{"compound": "PaN (protactinium nitride)", "space_group": "No. 225", "system": "(100) face", "method": "DFT-r2SCAN", "surface energy σ [J/m2]": 1.90}
{"compound": "In4Au3La", "space_group": "No. 123", "method": "DFT-r2SCAN", "net spin moment [μ_B/atom]": 0.00}
{"compound": "Al3Cr", "space_group": "No. 139", "method": "DFT-r2SCAN", "elastic shear modulus [GPa]": 90, "elastic modulus (E) [GPa]": 208}
{"compound": "CaC2-type barium peroxide", "system": "(001) face", "method": "DFT-r2SCAN", "ionization energy [eV]": 4.59}
{"compound": "Sb2TeSe2", "space_group": "No. 160", "method": "r²SCAN with spin-orbit coupling", "r2SCAN spin splitting at the valence band maximum [meV]": 112, "r²SCAN spin-splitting energy ΔE at the CBM [meV]": 318, "linear spin-splitting coefficient at the conduction band minimum (r2SCAN) [eV Å]": 3.66, "relative weight of the Rashba component in the r2SCAN conduction-band-edge spin texture [%]": 100, "single-axis share of the spin texture at the conduction band minimum in r²SCAN [%]": 50}
{"compound": "RhYTe", "space_group": "No. 216", "method": "DFT-HSE06", "calculated band gap [eV]": 0.89}
{"compound": "Pd7Zn", "space_group": "Fm-3m", "method": "DFT-r2SCAN", "average volume per atom [Å^3/atom]": 14.7}
{"compound": "Fe5B2", "space_group": "No. 65", "method": "PBEsol+DMFT at 600 K with a fixed double counting", "magnetic-ion character at the poorer band edge in DMFT, set to 0 if gapless or if a wide band determines the gap [%]": 0.00, "site-averaged persistent magnetic moment μ_Fe in DMFT [Bohr magnetons]": 1.61}
{"compound": "BaNb2O6", "space_group": "P-31m", "system": "no spin", "method": "DFT-r2SCAN", "ΔHf [eV/atom]": -3.10}
{"compound": "Fe2Gd2CP2", "space_group": "No. 12", "method": "DFT-r2SCAN", "max. atomic moment [Bohr magnetons]": 6.99, "magnetization [T]": 0.00, "absolute DOS spin polarization at EF [%]": 0.00, "energy gain of the FM state over the most stable alternative spin configuration [meV per magnetic atom]": -43}
{"compound": "CrW3B3", "space_group": "No. 63", "method": "DFT-r2SCAN", "net spin moment [μ_B/atom]": 0.00}
{"compound": "CrYTeO6", "space_group": "No. 163", "method": "DFT-r2SCAN", "bulk modulus B0 [GPa]": 162}
{"compound": "LiAlSe2 (lithium aluminum selenide)", "space_group": "No. 122", "method": "DFT-r2SCAN", "elastic shear modulus [GPa]": 20, "elastic modulus (E) [GPa]": 51}
{"compound": "GaSiO3", "space_group": "C2/c", "system": "no spin", "method": "DFT-r2SCAN", "bulk modulus B0 [GPa]": 131}
{"compound": "BiCuSr", "space_group": "No. 194", "method": "DFT-r2SCAN", "ΔHf [eV/atom]": -0.64}
{"compound": "InPtTi6", "space_group": "No. 225", "system": "u: 3.8, double counting: fixed, bands: r2scan, kelvin: 600", "method": "r²SCAN+DMFT at 600 K with U = 3.8 eV and a fixed double counting, paramagnetic", "gap in the paramagnetic DMFT spectral function [eV]": 0.0, "m*/m_DFT from DMFT": 1.26, "DMFT-calculated electronic heat capacity coefficient per f.u. [mJ/(mol K²)]": 30.7, "largest screened local moment along one axis from paramagnetic DMFT [Bohr magnetons]": 0.23, "maximum root-mean-square z component of the instantaneous local moment in DMFT [Bohr magnetons]": 1.626}
{"compound": "La2Si3O9", "space_group": "No. 176", "method": "r²SCAN+rVV10", "mass density [g/cm3]": 4.23, "energy above the lowest-energy combination of other phases [meV atom⁻¹]": 56, "cohesive energy per atom [eV/atom]": 6.83}
{"compound": "SnZrF6", "space_group": "No. 13", "method": "the RPA on formation and cohesion (on r²SCAN's orbitals)", "remark": "from hcp Zr and white Sn", "E_f (RPA) [eV/atom]": -3.29}
{"compound": "Sc4GeN3", "space_group": "No. 194", "method": "r²SCAN+rVV10", "average volume per atom [Å^3/atom]": 13.2}
{"compound": "Mn3NaSe6", "space_group": "No. 164", "method": "r²SCAN+rVV10", "average volume per atom [Å^3/atom]": 20.7}
{"compound": "MgVO3", "space_group": "Cmcm", "method": "r²SCAN+U+rVV10", "bulk modulus B0 [GPa]": 122}
{"compound": "La3N2Cl3", "space_group": "No. 65", "method": "r²SCAN+rVV10", "average volume per atom [Å^3/atom]": 24.0}
{"compound": "Zr6C3O2", "space_group": "No. 12", "method": "DFT-r2SCAN", "mass density [g/cm3]": 6.74, "energy above the lowest-energy combination of other phases [meV atom⁻¹]": -25, "cohesive energy per atom [eV/atom]": 7.38, "DOS at the Fermi level [per eV per atom]": 0.27}
{"compound": "BeCoRe", "space_group": "No. 74", "system": "(011) face", "method": "DFT-r2SCAN", "surface energy σ [J/m2]": 3.02}
{"compound": "LaPS3", "space_group": "No. 33", "method": "DFT-HSE06", "calculated band gap [eV]": 2.29}
{"compound": "Li2FeTi3O8", "space_group": "R3m", "method": "DFT-r2SCAN", "mass density [g/cm3]": 3.89, "energy above the lowest-energy combination of other phases [meV atom⁻¹]": 42, "cohesive energy per atom [eV/atom]": 6.00, "DOS at the Fermi level [per eV per atom]": 0.09}
{"compound": "Sc2TeSe", "space_group": "No. 160", "system": "(02-21) face", "method": "DFT-r2SCAN", "surface energy σ [J/m2]": 0.79}
{"compound": "TlV4O8", "space_group": "Cm", "method": "spin-polarised G0W0 from HSE06", "HSE06+G0W0 offset of the lowest empty d level above the conduction band minimum [eV]": 0.00}
{"compound": "Pt8YLaB2", "space_group": "No. 191", "method": "DFT-r2SCAN", "mass density [g/cm3]": 15.28, "energy above the lowest-energy combination of other phases [meV atom⁻¹]": 11, "cohesive energy per atom [eV/atom]": 6.36, "DOS at the Fermi level [per eV per atom]": 0.28}
{"compound": "Mg6VO8", "space_group": "Fm-3m", "method": "r²SCAN+U", "remark": "the magnetic order is undecided", "max. atomic moment [Bohr magnetons]": 0.80, "magnetization [T]": 0.08, "energy gain of the FM state over the most stable alternative spin configuration [meV per magnetic atom]": 0.0}
{"compound": "Ti2Zr", "space_group": "No. 191", "method": "DFT-r2SCAN", "elastic shear modulus [GPa]": 50, "elastic modulus (E) [GPa]": 128}
{"compound": "CdNiLa", "space_group": "No. 63", "method": "r²SCAN+DMFT at 600 K with a fixed double counting, paramagnetic", "gap in the paramagnetic DMFT spectral function [eV]": 0.0, "m*/m_DFT from DMFT": 1.08, "DMFT-calculated electronic heat capacity coefficient per f.u. [mJ/(mol K²)]": 5.0, "maximum root-mean-square z component of the instantaneous local moment in DMFT [Bohr magnetons]": 0.97, "largest screened local moment along one axis from paramagnetic DMFT [Bohr magnetons]": 0.04}